compound	space group	case	functional	remark	result
MnCo₄Ge₆	I4̄2m, tetragonal	-	hybrid DFT (HSE06)	doubtful: it includes the strain energy of another functional's geometry	formation energy from the elements 0.0 eV/atom
Sr2OTe	Cmcm	Sb substituting for Te, 1 in 8	HISS	doubtful	calculated width of the largest electronic gap close to EF 1.173 eV
Ba₂Fe₂OS₂F₂	I4/mmm, tetragonal	-	DFT (r2SCAN)	-	mean density of states in a window of roughly ±0.4 eV centred on EF 0.257 states/eV per atom; spin polarization near the Fermi level -90.52 %; largest single-site spin moment (m_max) 3.463 μ_B
Co₃Al(112̄0) surface	P6̄m2, hexagonal	3.8 Å thick layer	PBEsol+SOC	-	mean density of states in a window of roughly ±0.2 eV centred on EF 1.404 states/eV per atom; largest single-site spin moment (m_max) 1.882 μ_B; max. abs. orbital moment on a single atom 0.100 μ_B
HfZrS₂Te₂	-	point defect Nb_Hf in a sheet, 1 out of 6	DFT (r2SCAN)	-	vacuum work function 5.1 eV
YScAu₂Ga₂(112̄0) surface	P3̄m1, trigonal	6.6 Å thick layer	HISS	-	mean density of states in a window of roughly ±0.2 eV centred on EF 0.555 states/eV per atom
Sc₃RhAl₃Sn₂(101̄0) surface	P6̄2m, hexagonal	18.0 Å thick layer	HISS	-	mean density of states in a window of roughly ±0.2 eV centred on EF 0.251 states/eV per atom
NbV₃Mo₂Al₂	C2, monoclinic	-	BEEF-vdW	-	average volume per atom 15 Å3/atom
Rb2TiBr6	Fm-3m	-	DD-RSH-CAM	-	calculated width of the largest electronic gap close to EF 4.178 eV; calculated occupied-unoccupied gap 4.178 eV
Pt₄AuCu(110) surface	P4/mmm, tetragonal	9.8 Å thick layer	hybrid DFT (HSE06)	-	mean density of states in a window of roughly ±0.2 eV centred on EF 0.659 states/eV per atom
NaLiAl₂Se₄	I4̄, tetragonal	-	sX-LDA	doubtful: it includes the strain energy of another functional's geometry	energy of mixing ΔE_mix (reference states: LiAlSe₂ and NaAlSe₂, both in space group I4̄2d) 20.39 meV per atom
MgLaPd2Ge2	P-3m1	(10-10) surface, 15.0 Å film	optB86b-vdW	doubtful: it includes the strain energy of another functional's geometry	surface formation energy 1.6 J/m²
MgSiPAs	Cc	-	SevenNet-l3i5 (machine-learned potential)	-	formation energy from the elements -0.4 eV/atom
Cs₂Cu₂Cd₂Se₃S	Cm, monoclinic	-	vdW-DF2	-	average volume per atom 33 Å3/atom
Hf₄FeZn	P4/mmm, tetragonal	-	r²SCAN+rVV10	doubtful: a missing or small moment may come from starting with too little spin, or none	mean density of states in a window of roughly ±0.4 eV centred on EF 0.672 states/eV per atom
Ga3AlPAs3	Pc	neutral As vacancy (next to 2 Al and 2 Ga), 32-atom cell	LAK	-	calculated width of the largest electronic gap close to EF 0.212 eV; calculated occupied-unoccupied gap 0.000 eV